{"formula": "H3PO4 attack on a Sn(OH)-OSnOH cluster representing SnO with Sn–O bond rupture in aqueous medium", "case": "explicit solvation by 3 further H2O, 1 mol dm⁻³ etchant, mechanism in which the metal first coordinates the new ligand", "xc": "LC-ωPBE-D3(BJ)/SMD//B3LYP-D4", "remark": "this method missed its lab check; no saddle was found, so a constrained structure stands in for it; includes the metal's uptake of water; the metal may hold too few waters; forms with a further bridge, which can be much lower, were left out", "Gibbs energy of the second transition state relative to the separated reactants (Sn-O breaks, 25 °C) [kJ/mol]": -100.1}
{"formula": "the aqueous cleavage of the Si-Si bond of Si(OH)3-Si(SiH3)(GeH3)2 (a cluster model of SiGe) by OH⁻", "case": "3 further explicit waters, etchant at 1 mol/L, associative path", "xc": "r²SCAN-D4/SMD//B3LYP-D4", "remark": "this method missed its lab check; in ωB97M-V/SMD it lies below a neighboring minimum, so is no barrier from that side", "Gibbs energy of the second transition state relative to the separated reactants (Si-Si breaks, 25 °C) [kJ/mol]": 4.8}
{"formula": "aqueous-phase hydrolysis of the Ge-O linkage by water in the Ge(OH)3-OGe(OH)3 cluster representing GeO2", "case": "in neat water with 2 additional explicit waters, associative route", "xc": "r²SCAN-D4/SMD//B3LYP-D4", "remark": "this method missed its lab check; in ωB97M-V/SMD it lies below a neighboring minimum, so is no barrier from that side", "Gibbs energy of the second transition state relative to the separated reactants (2 H transfers, 25 °C) [kJ/mol]": 33.0, "Gibbs energy of the third transition state relative to the separated reactants (Ge-O breaks and 2 H transfers, 25 °C) [kJ/mol]": 37.2}
{"formula": "the aqueous cleavage of the Si-N bond of Si(NH2)3-N(SiH3)2 (a cluster model of silicon nitride) by H3PO4 with H3O⁺", "case": "3 further explicit waters, etchant at 1 mol/L, its parts already together, associative path", "xc": "ωB97M-V/SMD//B3LYP-D4", "remark": "this method missed its lab check; in ωB97M-V/SMD it lies below a neighboring minimum, so is no barrier from that side", "Gibbs energy of the second transition state relative to the separated reactants (H transfer, 25 °C) [kJ/mol]": -74.2}
{"formula": "aqueous cleavage of the Ge-Ge bond of Ge(OGeH3)2(GeH3)-GeH3 (a cluster model of germanium under its native oxide) by F⁻", "case": "3 more waters included explicitly, 1 mol dm⁻³ etchant, proceeds directly with no adduct", "xc": "LC-ωPBE-D3(BJ)/SMD//B3LYP-D4", "remark": "this method missed its lab check; no saddle was found, so a constrained structure stands in for it; in ωB97M-V/SMD it lies below a neighboring minimum, so is no barrier from that side", "Gibbs energy of the second transition state relative to the separated reactants (Ge-O forms, 25 °C) [kJ/mol]": 131.4}
{"formula": "the aqueous cleavage of the Mo-O bond of MoO2(OH)-OMoO2OH (a cluster model of MoO3) by HBr", "case": "3 further explicit waters, etchant at 1 mol/L, its parts already together, a path on which the metal first binds the new group", "xc": "ωB97M-V/SMD//B3LYP-D4", "remark": "this method missed its lab check; the vibrations don't confirm a saddle; includes the metal's uptake of water; the metal may hold too few waters; forms with a further bridge, which can be much lower, were left out", "Gibbs energy of the second transition state relative to the separated reactants (Mo-O breaks, 25 °C) [kJ/mol]": 35.3}
{"formula": "the aqueous cleavage of the Si-O bond of SiH(CH3)2-OSiH3 (a cluster model of a silylated oxide or low-k film) by water (helped by H3PO4)", "case": "3 further explicit waters, etchant at 1 mol/L, associative path", "xc": "PBE0-D3(BJ)/SMD//B3LYP-D4", "remark": "this method missed its lab check; in ωB97M-V/SMD it lies below a neighboring minimum, so is no barrier from that side", "Gibbs energy of the second transition state relative to the separated reactants (Si-O breaks and H transfer, 25 °C) [kJ/mol]": 91.7}
{"formula": "aqueous oxidation of the Si-P bond of SiH2(OH)-PH2 (a cluster model of phosphorus-doped silicon) by H2SO5", "case": "stepwise oxidation mechanism, with 3 additional explicit waters, etchant as a preformed complex at 1 M", "xc": "r²SCAN-D4/SMD//B3LYP-D4", "remark": "this method missed its lab check; in ωB97M-V/SMD it lies below a neighboring minimum, so is no barrier from that side", "Gibbs energy of the second transition state relative to the separated reactants (2 H transfers, 25 °C) [kJ/mol]": -326.3, "Gibbs energy of the fourth transition state relative to the separated reactants (Si-P breaks, 25 °C) [kJ/mol]": -329.3}
{"formula": "cleavage of the Si-N bond in SiH(OH)2-NHSiH3 (Si3N4 cluster model) by aqueous HF in the presence of H3PO4", "case": "associative mechanism, 3 additional explicit waters, preformed etchant complex at 1 mol/L", "xc": "r²SCAN-D4/SMD//B3LYP-D4", "remark": "this method missed its lab check; no saddle was found, so a constrained structure stands in for it", "Gibbs energy of the second transition state relative to the separated reactants (Si-N breaks, 25 °C) [kJ/mol]": -16.0}